Measurements on Si0.5Ge0.5 (alloy, amorphous) find an optical gap of 1.43 eV (film, hydrogenated a-Si,Ge:H, about 50 at.% Ge, magnetron sputtered, Tauc plot). When P_Si (next to 2 Ge and 2 Si) in ordered Si0.5Ge0.5 in #119 (1 of 15 replaced) is calculated with GFN1-xTB (tight binding), the calculated largest spacing between adjacent energy levels near the Fermi level is 0.365 eV and the calculated energy separation between the highest filled and lowest empty states is 0.000 eV.